At the DFT-LDA level, Ta2NbN3 [P-6] (-2% biaxial strain in the (10-10) plane) (remark: doubtful: the average over energy may be far from the value at the Fermi level itself, and can even change the other way) shows a DOS near EF (about ±0.2 eV) of 0.109 states/eV per atom.

At the r2SCAN+D3(BJ) level, MoNbS3Se [P3m1, #156] shows a DOS near EF (about ±0.2 eV) of 0.437 states/eV per atom.

According to MS2, CN2NbW2 [Pm, #6] has a DOS near EF (about ±0.2 eV) of 0.341 states/eV per atom.

At the GGA-PBEsol level, Pt6SnZn [P4/mmm, #123] (uniaxial strain ε = +1.2% along [001]) shows a DOS near EF (about ±0.2 eV) of 0.693 states/eV per atom, an elastic strain energy of 1.153 meV atom⁻¹ and a uniaxial stress (+ tensile, − compressive) of 1.980 GPa.

At the SCAN level, L12 GeNi3 [Pm-3m, #221] (at a pressure of 2 GPa) (remark: doubtful) shows a DOS near EF (about ±0.2 eV) of 0.489 states/eV per atom.

At the r²SCAN level, B2 LuAu [Pm-3m] shows a DOS near EF (about ±0.2 eV) of 0.457 states/eV per atom and an average electron speed at the Fermi level of 7.826 10⁵ m/s.

According to rev-vdW-DF2, MoSnTe4 [P2/m, #10] has a DOS near EF (about ±0.2 eV) of 0.659 states/eV per atom.

At the DFT-LDA level, fcc Cu (uniaxial strain ∥ [110]: +1.6%, transverse dimensions constant) shows a DOS near EF (about ±0.2 eV) of 0.301 states/eV per atom and an average electron speed at the Fermi level of 10.83 10⁵ m/s.

At the GGA-PBEsol level, Co4TaV [F-43m, #216] (fixed TaNbCo4 cell) shows a DOS near EF (about ±0.2 eV) of 1.757 states/eV per atom and a spin polarisation near the Fermi level of -9.13 %.

At the GGA-PBEsol level, ordered FeCo2In0.5Al0.5 [R-3m, #166] (biaxially strained by +3.6% in the (0001) plane) (remark: doubtful) shows a DOS near EF (about ±0.2 eV) of 0.310 states/eV per atom and a spin polarisation near the Fermi level of 39.35 %.

At the GGA-PBEsol level, NiSi2 [Fm-3m] shows a DOS near EF (about ±0.2 eV) of 0.297 states/eV per atom and an average electron speed at the Fermi level of 6.582 10⁵ m/s.

According to r²SCAN, CNbSSc [R3m, #160] (uniaxial strain ε = -0.8% along [0001]) has a DOS near EF (about ±0.2 eV) of 0.271 states/eV per atom, an average electron speed at the Fermi level of 3.309 10⁵ m/s, an elastic strain energy of 0.812 meV atom⁻¹ and a uniaxial stress (+ tensile, − compressive) of -2.027 GPa.

At the GGA-PBEsol level, AgCoF6K2 [Fm-3m, #225] shows a DOS near EF (about ±0.2 eV) of 0.969 states/eV per atom, a spin polarisation near the Fermi level of -71.40 % and a maximum spin magnetic moment on a single atom of 2.723 Bohr magnetons.

According to GGA-PBEsol, Au2H6Li [P321, #150] has a DOS near EF (about ±0.2 eV) of 0.109 states/eV per atom.

According to GGA-PBE, Ir3Pt [Cmmm, #65] (uniaxial strain ∥ [100]: +2.4%, transverse dimensions constant) has a DOS near EF (about ±0.2 eV) of 1.355 states/eV per atom, an elastic strain energy of 13.80 meV atom⁻¹ and a uniaxial stress (+ tensile, − compressive) of 11.79 GPa.

According to revPBE, Co2FeMn [P4mm, #99] (remark: doubtful) has a DOS near EF (about ±0.2 eV) of 1.313 states/eV per atom, an average electron speed at the Fermi level of 2.545 10⁵ m/s, a spin polarisation near the Fermi level of -21.03 % and a maximum spin magnetic moment on a single atom of 2.069 Bohr magnetons.

According to WC, CuGaOSe [R3m, #160] (at a pressure of 3 GPa) has a DOS near EF (about ±0.2 eV) of 0.405 states/eV per atom and an average electron speed at the Fermi level of 3.034 10⁵ m/s.

According to RPBE, GeNbSiTi [Pmm2, #25] has a DOS near EF (about ±0.2 eV) of 0.541 states/eV per atom.

At the WC level, NiSi4Ti2Zr [Pm, #6] shows a DOS near EF (about ±0.2 eV) of 0.578 states/eV per atom.

According to GGA-PBE, CoFeNiPd [Pmmm, #47] has a DOS near EF (about ±0.2 eV) of 0.683 states/eV per atom, an average electron speed at the Fermi level of 3.361 10⁵ m/s, a spin polarisation near the Fermi level of -59.07 % and a maximum spin magnetic moment on a single atom of 2.842 Bohr magnetons.

According to GGA-PBEsol, Fe2TiV [P4/mmm, #123] (uniaxial strain ∥ [001]: +3.6%, transverse dimensions constant) has a DOS near EF (about ±0.2 eV) of 0.900 states/eV per atom, an average electron speed at the Fermi level of 2.541 10⁵ m/s, a spin polarisation near the Fermi level of 57.29 %, a maximum spin magnetic moment on a single atom of 0.605 Bohr magnetons, an elastic strain energy of 13.69 meV atom⁻¹ and a uniaxial stress (+ tensile, − compressive) of 10.04 GPa.

According to AM05, CN2Zr3 [P-3m1, #164] (uniaxial strain ε = +2.25% along [1-100]) has a DOS near EF (about ±0.2 eV) of 0.292 states/eV per atom.

According to GGA-PBE, AuCuSn2 [P-3m1] (remark: doubtful: the k-mesh, or the interpolation on it, may be too coarse) has a DOS near EF (about ±0.2 eV) of 0.339 states/eV per atom and an average electron speed at the Fermi level of 11.05 10⁵ m/s.

According to GGA-PBEsol, NbAl [Cmmm] has a DOS near EF (about ±0.2 eV) of 0.458 states/eV per atom, an average electron speed at the Fermi level of 5.360 10⁵ m/s, a Hill-averaged shear modulus GH of 76.00 GPa, a Young's modulus (Voigt–Reuss–Hill average) of 195.3 GPa, a VRH Poisson's ratio of 0.285 and a longitudinal sound velocity vl (polycrystalline) of 6.472 km/s.

At the GGA-PBEsol level, B1 NZr (uniaxial strain ε = +1% along [111]) shows a DOS near EF (about ±0.2 eV) of 0.326 states/eV per atom, an average electron speed at the Fermi level of 10.30 10⁵ m/s, an elastic strain energy of 1.197 meV atom⁻¹ and a uniaxial stress (+ tensile, − compressive) of 3.312 GPa.

According to r²SCAN, N5Nb2TaZr2 [Imm2, #44] (uniaxial strain ∥ [100]: +3%, transverse dimensions constant) has a DOS near EF (about ±0.2 eV) of 0.371 states/eV per atom and a uniaxial stress (+ tensile, − compressive) of 13.32 GPa.

At the GGA-PBE level, Ag3Cu2In [P-6m2, #187] (biaxially strained by -1.5% in the (0001) plane) (remark: doubtful) shows a DOS near EF (about ±0.2 eV) of 0.244 states/eV per atom and an elastic strain energy of 4.362 meV atom⁻¹.

According to WC, C2InMn6Sn [P4/mmm, #123] has a DOS near EF (about ±0.2 eV) of 0.768 states/eV per atom, a spin polarisation near the Fermi level of -40.58 % and a maximum spin magnetic moment on a single atom of 1.222 Bohr magnetons.

According to GGA-PBEsol, AlCuPt2 [P4/mmm, #123] has a DOS near EF (about ±0.2 eV) of 0.188 states/eV per atom and an average electron speed at the Fermi level of 5.950 10⁵ m/s.

At the GGA-PBEsol level, beta-AlLi (biaxially strained by +0.75% in the (001) plane) shows a DOS near EF (about ±0.2 eV) of 0.182 states/eV per atom, an average electron speed at the Fermi level of 5.450 10⁵ m/s, an elastic strain energy of 0.258 meV atom⁻¹ and an average in-plane normal stress (+ tensile, − compressive) of 0.478 GPa.

According to r²SCAN, L10 NiZn [P4/mmm, #123] has a DOS near EF (about ±0.2 eV) of 0.288 states/eV per atom.

At the DFT-LDA level, Si2Sn [I4/mmm, #139] shows a DOS near EF (about ±0.2 eV) of 0.483 states/eV per atom.